First-principles data

(CH3)2NNH2 on Ru(0001) with preadsorbed ethylbenzene (1.3 molecules/nm²), 1.59 nm² cell, PhEt: ethylbenzene by rev-vdW-DF2 => adsorbate net charge from Bader charge analysis 0.10 e, ΔΦ_ads -0.63 eV, highest unscaled harmonic adsorbate frequency ω_max 3305 cm⁻¹
protolysis of Rh(C4H6)Cp with PH3 in the gas phase, yielding Rh(CH2CHCHCH2)(PH2) + CpH by PW6B95-D3(BJ)//ωB97X-D3(BJ) (remark: the same calculation in ωB97M-V missed its lab check on transition metals' reaction enthalpies) => reaction enthalpy ΔHr (298 K) 172.6 kJ mol⁻¹
hexagonal La2O3 (P-3m1), Ge on La's site next to interstitial O, charge +2, spin 1/2, about C1 symmetry, nucleus: O with 1 Ge at 1.77 Å and 3 La at 2.64 to 2.65 Å, 2.71 Å from the atom with the most spin by HSE06 hybrid DFT => site-projected net spin of p character (PAW sphere) 0.017 electrons
H-substituted Cu(100) (one host atom replaced in the top layer), H sits at the side of the vacancy, whose formation is included by rev-vdW-DF2 => Δz of H from the topmost clean-surface atoms (positive outward) 0.67 Å, off-center displacement of H 2.18 Å, shortest H–Cu distance 1.69 Å, Bader effective charge of H -0.27 e, largest host-lattice atomic displacement u_max 0.11 Å
ordered Ga0.5Al0.5Sb (P-4m2), Al-site Ir, an ordered alloy by r²SCAN+rVV10 with HSE06 band edges (remark: a lower state may be missing) => E_ZPL (electron capture, initial charge +1) 0.62 eV
bare GaAs(111)B surface in its (2×2) phase, neutral Se atom on As's site, 1.66 nm² cell by r²SCAN+rVV10 (remark: this method missed its lab check; includes a rearrangement of the surface; its electronic state is in doubt) => third-atomic-layer segregation energy referenced to the fifth atomic layer (negative if exothermic) -0.13 eV
amorphous HfO2 surface model (OH coverage = 6.7 nm⁻²), band of the Hf-O stretch of OH bonded to two Hf (one mode per cell) at the reacting site after the step O-H* + MoO2Cl2 → O-MoO2Cl* + HCl, 1.2 nm² cell by GGA-PBEsol (remark: not checked against measurements; one small patch, and a learned potential made the glass; the product may have lower forms; less sure, as it couples to atoms that were held; rough, from few k-points) => in-plane IR intensity per cell (x + y) 17 km/mol
Mo(C6H6)2(g) + 2 SiH3N(CH3)2(g) → MoSi2(s) + 2 C6H6(g) + 2 CH3NCH2(g) + 4 H2(g) by rev-vdW-DF2 (remark: this method missed its lab check, putting depositions too far uphill) => reaction energy from total electronic energies -0.31 eV, free energy change of the reaction at 200 °C, 1 bar of each gas -3.77 eV, free energy change of the reaction at 300 °C, 1 bar of each gas -4.39 eV, free energy change of the reaction at 400 °C, 1 bar of each gas -5.02 eV
(101) face of alpha-cristobalite SiO2 carrying 4.9 hydroxyls per square nanometre as single silanols, surface O atom (bonded to Si, and to Si of the adsorbate; 0.3 Å below the adsorbate-free surface's top heavy atom) beside the adsorbed product of the step O-SiMe(OMe)2* + O3 → O-Si(OMe)2(OOOMe)* (earlier: SiMe(OMe)3 binds at O-H and loses OMe as MeOH), coverage 0.61 per nm² by r²SCAN on r²SCAN+rVV10 geometries (remark: the product may have lower forms) => Bader effective charge of oxygen in the ground state -1.62 e, Bader charge on core-ionised O, counting the hole's positive charge -0.90 e
GaSb (F-43m), in tension along [221], other stresses relaxed by r2SCAN meta-GGA => smallest Christoffel matrix eigenvalue ρv² over all directions at 17.5% tensile strain 4.1 GPa
Al3Hf (I4/mmm), 0.2 at.% excess Al, D022 structure by PBEsol + transition-state theory with r²SCAN vibrations (remark: the same calculation in r2SCAN missed its lab check on diffusion in compounds; a lower path may exist) => local Arrhenius slope −kB ∂ln D/∂(1/T) at 300 °C for net-transport, non-tracer D of Hf within the basal plane 3.23 eV, log10[D_Hf (cm² s⁻¹)] for net mass transport, not tracer diffusion, at 100 °C, ⊥ c -46.3, log10[D_Hf (cm² s⁻¹)] for net mass transport, not tracer diffusion, at 300 °C, ⊥ c -31.2, log10[D_Hf (cm² s⁻¹)] for net mass transport, not tracer diffusion, at 400 °C, ⊥ c -27.0
amorphous In-Ga oxide (In:Ga = 1:5), O atom (bonded to 1 In and 2 Ga at 1.88 to 2.13 Å), defect-free, quenched sample 4 by r2SCAN meta-GGA (remark: such values missed their lab check; a learned potential made the glass) => ¹⁷O quadrupole coupling constant (C_Q) -4.15 MHz, quadrupolar asymmetry parameter ηQ 0.80